DFT results

Mg3Ir (P6_3cm, No. 185) (cell and coordinates from the r²SCAN meta-GGA) was studied in r²SCAN + Boltzmann transport with a constant mean free path (remark: this method missed its lab check; the mean Hall coefficient's sign depends on the scattering that is assumed; the bands' parts of the mean Hall coefficient nearly cancel, so unequal scattering could change even its sign), where its ordinary weak-field Hall coefficient at 295 K (negative if electron-like) (field along a) equals -0.106 ×10⁻¹⁰ m³/C, its ordinary weak-field Hall coefficient at 295 K (negative if electron-like) (field along c) equals -0.055 ×10⁻¹⁰ m³/C and its ordinary weak-field Hall coefficient at 295 K (negative if electron-like) (averaged over directions) equals -0.089 ×10⁻¹⁰ m³/C.